Pnma Co2Si(001) on Cmc21 K2S3(100) by r2SCAN+rVV10 -> smallest cross-interface atomic separation 2.14 angstrom, interface dipole Δ 0.00734 eV
single-layer MoTe2 supported on Zn (10-10) by r2SCAN+rVV10 -> shift of the vacuum level caused by the 2D overlayer -0.0257 eV
orthorhombic RuP2 (101) on a cubic BaSnO3 (100) substrate by r2SCAN+rVV10 with HSE06 band edges -> valence band offset ΔEv (positive if lower in the substrate) 1.91 eV, conduction band offset ΔEc (positive if lower in the substrate) 0.373 eV
tetragonal BaSrTi2O6 (110) [perovskite (100)] on a cubic CaS (100) substrate by r2SCAN+rVV10 -> work of separation 1.75 J/m², smallest cross-interface atomic separation 2.43 angstrom, interface dipole Δ 0.0696 eV
zinc-blende ZnTe (110) on a perovskite YCrO3 (100) substrate by r2SCAN+rVV10 -> work of separation 0.521 J/m², smallest cross-interface atomic separation 1.97 angstrom, interface dipole Δ 0.485 eV
chalcopyrite-type CuPN2 (101) on a TiO2 (100) (P42/mnm) substrate by r2SCAN+rVV10 -> work of separation 1.33 J/m², smallest cross-interface atomic separation 1.82 angstrom, interface dipole Δ -1.57 eV
Fm-3m TiN(100) on R-3 CaPtF6(01-12) by r2SCAN+rVV10 with HSE06 band edges (remark: this method failed a lab check: a barrier's change between two metals on one substrate) -> n-SBH 2.07 eV, p-SBH 2.58 eV
orthorhombic ScAlN2 (100) [wurtzite (11-20)] on a tetragonal YPO4 (110) substrate by r2SCAN+rVV10 -> work of separation 1.36 J/m², smallest cross-interface atomic separation 1.89 angstrom, interface dipole Δ 0.112 eV